Computed values

Within r²SCAN+rVV10, wurtzite Al0.75Sc0.25N(0001) sandwiched between short-circuited Co(0001) electrodes (ordered-alloy slab of 8 cation planes, minority cations forming zigzag chains, hcp Co strained to be commensurate with the slab, abrupt single-domain approximation) (remark: not checked against measurements; an electrode reconstructed) is found to have an out-of-plane electric field E_film (negative if opposed to the polarization P) of 2.0 MV/cm.